DFT results

At the DFT (PBEsol) level, C2N2Se2 [P212121] shows a computed bandgap of 2.08 eV.
According to HSE03, FeO [I4/mmm, tetragonal] (fixed FeN cell) has a computed bandgap of 0.00 eV.
According to HSE06 hybrid DFT, CoAg [R3̄m, rhombohedral] (at a pressure of 2 GPa) has a computed bandgap of 0.00 eV.
At the r2SCAN meta-GGA level, NiCuAl₂ [Imm2, orthorhombic] shows an a of 2.746 Å, a b lattice parameter of 7.803 Å, a length of lattice vector c of 4.733 Å, a mass density of 5.771 g/cm³, an average nearest-neighbor distance of 2.483 Å and a minimum distance from Al to its nearest neighbors of 2.478 Å.